hybrid DFT (HSE06) predicts that an O vacancy close to the o-HfO2(100)/a-SiO2 heterointerface (4.6 Å into the amorphous SiO2 from interface 2, at a site bonded to 2 Si) (remark: one site in one model; not converged with the cell's size; this method missed its lab check) has a defect charge transition energy (+2/0) above the valence band edge of orthorhombic HfO2 of 2.20 eV, a (+2/0) defect level below E_C of o-HfO2 of 3.84 eV, a +2/0 trap level above the valence band edge of amorphous SiO2 of 2.69 eV and a CTL (+2/0) depth below the a-SiO2 CBM of 4.78 eV.